First-principles data

InBr (Cmcm) by r²SCAN -> Hill shear modulus 8.01 GPa, polycrystalline Young's modulus (Hill) 20.61 GPa
ScInN2 (P4/mmm), +1.5% uniaxial strain along [001] by GGA-PBE -> lowest q = 0 optical phonon frequency ν_opt (minus sign if imaginary) 145.5 1/cm
VNa₃As₂Cl₂ (Fmm2), 2 GPa by AM05 (remark: doubtful) -> effective mass of electrons 2.47 m_e
Pt₃Zr₂Ba₂O₈ (I4/mmm) by PET-OMat-S (machine-learned potential) (remark: without LO-TO splitting) -> highest phonon wavenumber at q = 0 (without LO–TO splitting) 637 1/cm
Sn₆GeSi₃ (Cm) by SevenNet-0 (machine-learned potential) -> E_f 0.11 eV per atom
Al₂Ga₃PAs₄ (R3m) by GGA-PBE (remark: without LO-TO splitting) -> highest phonon wavenumber at q = 0 (without LO–TO splitting) 368 1/cm
ReWO₆, 2D form, at the lattice parameters of WMoO₆ by GGA-PBE -> DOS at the Fermi level 0.217 states/eV per atom
AuNi3 (R-3m) by EAM (force field) -> average volume per atom 12.7 Å³/atom
Ga₅Co₂CrLa₂ (Ibam) by GGA-PBE -> maximum local spin moment 3.100 μB
SnGeC₁₄ (P-4m2), (001) biaxial strain, ε = -0.5% by RPBE+D3 -> average volume per atom 7.6 Å³/atom
Mg2ScTa (Pmm2), -1% biaxial strain in the (001) plane by GGA-PBEsol -> D(E) averaged from about 0.2 eV below to about 0.2 eV above E_F 1.012 states/eV per atom, E_strain 1.058 meV/atom, average in-plane stress (tensile positive) -0.807 GPa
PdFe (R-3m) by GGA-PBEsol -> unit cell dimension a 2.672 angstrom, length of lattice vector c 12.86 angstrom, volumetric mass density 10.16 g/cc, average nearest-neighbor distance ⟨d_NN⟩ 2.641 angstrom